{"compound": "trigonal Zr2Si4CGe5", "space_group": "P3m1", "method": "revPBE", "calculated band gap Eg [eV]": 0.00}
{"compound": "tetragonal ScSi2NbO8", "space_group": "I-4m2", "method": "HSEsol", "calculated band gap Eg [eV]": 4.46}
{"compound": "trigonal Mg3Se2Te", "space_group": "P3m1", "method": "mBJ", "calculated band gap Eg [eV]": 2.85}
{"compound": "tetragonal GaMg6LiO8", "space_group": "P4/mmm", "system": "[110] axis strained by +2%, remaining dimensions unchanged", "method": "vdW-DF-cx", "calculated band gap Eg [eV]": 2.26}